According to LDA, SnGeSi2O8 (space group P3) (remark: doubtful: it includes the strain energy of another functional's geometry) has an excess enthalpy over a mechanical mixture of P321 GeSiO4 and P321 SnSiO4 of -4.282 meV per atom.